amorphous SiO2 surface with an OH density of 4.1 nm⁻², reaction O-[C5H13O2Si]* + RuCp2 → O-Ru(C5H5)* + [C5H13O2Si]C5H5 (RuCp2 = bis(cyclopentadienyl)ruthenium) at a full inhibitor layer of trimethoxy(propyl)silane (bound by Si(nPr)(OMe)3 + H* → SiC5H13O2* + CH4O; 2.8 per nm²), less one molecule per cell,, lateral cell area: 1.45 nm² | optB88-vdW//r2SCAN+rVV10 (remark: not checked against measurements; one patch of a glass that a learned potential made; the separated products may be too high; the slab has a lower form) | E(separated products) − E(separated reactants): 3.37 eV
splitting of surface-bound CH2C(C)CH into surface-bound CH2CC and CH on the nitrogen-terminated (10-11) face of the epsilon phase of TaN | RPBE//rev-vdW-DF2 (remark: not checked against measurements) | surface reaction energy ΔE, each adsorbate in its own cell: -1.45 eV
4H-SiC(0001) with all other sites capped by H, reaction SiCl2(g) → SiCl2* (addition to dangling bonds; one Si atom bonds to the bare site) at a bare Si atom, adjacent Si-H group, surface supercell of 0.98 nm² | HSE06-D3(BJ)//r2SCAN+rVV10 (remark: not checked against measurements) | reaction energy from separated reactants to product: -1.93 eV
breakdown of CC(O)CHCO already adsorbed on molybdenum (111) into CHC(C)O* and CO* | optB88-vdW//rev-vdW-DF2 (remark: not checked against measurements) | surface reaction energy ΔE, each adsorbate in its own cell: -0.04 eV
amorphous HfO2 surface with an OH density of 6.7 nm⁻², reaction C4H10O3P* + H* → BuPO3H2 at a full inhibitor layer of butylphosphonic acid (bound by BuPO3H2 + OH* → PC4H10O3* + H2O; 3.3 per nm²), lateral cell area: 1.19 nm² | optB88-vdW//r2SCAN+rVV10 (remark: r2SCAN+rVV10 missed its lab check on layers' densities and losses; one patch of a glass that a learned potential made; other bonds change too) | E_rxn, adsorbed final state: 0.68 eV | overall reaction energy to the desorbed, non-interacting products: 3.91 eV | product desorption energy: 3.23 eV
clean TiN(100), reaction nPrCOOH → C4H7O2* + H* (by O-H scission, with the H going to the surface's N; nPrCOOH = butanoic acid), lateral cell area: 1.16 nm² | rev-vdW-DF2//r2SCAN+rVV10 (remark: not checked against measurements) | final-state energy with products adsorbed, relative to reactants at infinite separation: -1.62 eV
NiAl(110) with 1.1 Cl per nm² on its terrace, etch step *AlCl2 + *Cl → AlCl3(g) (the Al is an adatom, and takes Cl from the terrace), lateral cell area of 0.92 nm² | RPBE//r2SCAN+rVV10 (remark: not checked against measurements) | reaction energy with the separated products as the final state: 0.36 eV | surface reaction energy before product desorption: -0.06 eV | desorption energy (E_des) of the gas-phase product: 0.42 eV | ΔE_reaction (product adsorbed, most stable form found): -0.38 eV | product desorption energy, starting from its lowest-energy adsorption mode found: 0.74 eV
cyclo[CH(O)CHCH2CHCHCH]_ads → cyclo[CH(O)CHCHCHCHCH]_ads + H_ads at the iridium (111) surface | RPBE//rev-vdW-DF2 (remark: not checked against measurements) | surface reaction energy ΔE, each adsorbate in its own cell: -0.21 eV
the reaction CH3CHC(O)CHCCHCHC* → CH3CHC(O)CHC* + CHCHC* on Ru(0001) | RPBE//rev-vdW-DF2 (remark: not checked against measurements) | surface reaction energy ΔE, each adsorbate in its own cell: 0.17 eV
reaction W((CH3)3CN)2* → W((CH3)3CN)* + (CH3)3CN* on Si-terminated tetragonal WSi2(112) | rev-vdW-DF2 (remark: this method puts whole depositions too far uphill) | surface reaction energy ΔE, each adsorbate in its own cell: -0.05 eV
Si(111) with every top Si atom bearing a single F, etch step (*Si)2SiF2 + F2(g) → (*Si)SiF3 + *SiF (F2 breaking the Si-Si back bond; once the site has reacted with 1 F2), lateral cell area of 1.15 nm² | HSE06-D3(BJ)//r2SCAN+rVV10 (remark: not checked against measurements; an adsorbed atom ends beneath the surface; an adsorbed atom starts beneath the surface) | E_rxn at the lowest-energy site found, separated reactants → product: -7.23 eV
hydrogenated amorphous silicon-carbon alloy (a-SiC:H) with 42 at.% H (model composition Si40C44H60), reaction Si-Si + NH3 → Si-NH2 + H-Si of one molecule with one Si-Si bond, at one 2.39 Å bond picked for a low transition state, with the attacked Si bonded to 2 C and 2 Si, and the leaving Si to 1 H, 2 C and 1 Si at angles of 98°, 116° and 116° to the bond | PBE0-D3(BJ) on r2SCAN+rVV10 geometries (remark: the same calculation in r2SCAN+rVV10 missed its lab check on reaction energies; the glass is a bond-switching model) | ΔE_rxn (vs. free molecule + empty glass, negative = favourable): 0.02 eV
SiF3N(CH3)2* → N(CH3)2* + SiF3* reaction on silicon-terminated MnP-type RhSi(011) (axes b < a < c) | rev-vdW-DF2 (remark: not checked against measurements) | surface reaction energy ΔE, each adsorbate in its own cell: -0.56 eV
non-crystalline AlOF, ligand transfer F* + AlCl(CH3)2 → CH3* + AlFCl(CH3), which hands CH3 to a top Al atom (originally bonded to 4 F and 2 O), lateral cell area of 1.39 nm² | r2SCAN+rVV10 (remark: not checked against measurements; one site of one small amorphous model; the starting site has a lower form) | energy of reaction between the separated reactants and the separated products: 0.34 eV | reaction energy from the separated reactants to the adsorbed products, before desorption: -1.94 eV | desorption energy (E_des) of the gas-phase product: 2.28 eV
the reaction SiN(C(CH3)(NCH(CH3)2))(CH(CH3)2)* → iPr-amd* + Si* on Si-terminated NiSi2(111), iPr-amd: N,N'-diisopropylacetamidinate | optB88-vdW//rev-vdW-DF2 (remark: not checked against measurements) | surface reaction energy ΔE, each adsorbate in its own cell: -0.36 eV
OSG (SiCOH) with two methyl groups per three Si atoms (modeled as Si27C18O45H54), reaction Si-O + H2S → Si-SH + H-O of one molecule with one Si-O bond, averaged over 3 representative bonds | rev-vdW-DF2 on r2SCAN+rVV10 geometries (remark: the same calculation in r2SCAN+rVV10 missed its lab check on reaction energies; the glass is a bond-switching model) | ΔE_rxn (vs. free molecule + empty glass, negative = favourable): 0.79 eV